Compound & Symmetry & Case & Theory & Result \\
\hline
delta-Pd2Al3 & - & (11-20) biaxial strain, ε = +1% & WC & N(E) within ~0.2 eV of EF 0.237 states/eV per atom \\
rhombohedral CaZrSb2 & R3m & - & HSE12 & mean atomic volume 28.5 Å^3/atom \\
trigonal SrAg2S2 & P-3m1 & - & DFT-LDA & effective mass of electrons 0.14 m0 \\
orthorhombic ordered In0.4Ga0.6P0.8As0.2 & Imm2 & - & r²SCAN & mean atomic volume 22.8 Å^3/atom \\
orthorhombic BeZnCd2SeTe3 & Amm2 & - & GGA-PBEsol & effective mass of electrons 0.10 m0 \\
rhombohedral Sc2Mn3Fe & R-3m & - & GGA-PBEsol & single-crystal elastic constant C13 119.3 GPa; single-crystal elastic constant C33 266.1 GPa; single-crystal elastic constant C44 52.44 GPa; maximum spin magnetic moment on a single atom 1.502 Bohr magnetons; isotropic Poisson ratio (VRH) 0.371; longitudinal sound speed in the polycrystalline material 6.059 km/s \\
tetragonal Al2CS & P-4m2 & under +6.75% shear between [001] and [110] & GGA-PBEsol & strain-induced change in total energy 17.86 meV/atom; tangential stress 5.589 GPa \\
BaPt4Zn & F-43m & - & HSE & E_f -0.51 eV/atom \\
tetragonal Sc2ZrZn3 & P4/mmm & - & DFT-LDA & mean atomic volume 17.3 Å^3/atom \\
Rb5CuSbAs & R3m & - & r²SCAN & mean atomic volume 37.4 Å^3/atom \\
orthorhombic AuCrO2 & Cmcm & - & PBEsol+U & effective mass of electrons 0.85 m0 \\
KTlH2F4 & I422 & - & mBEEF & theoretical direct gap Eg,dir 5.819 eV \\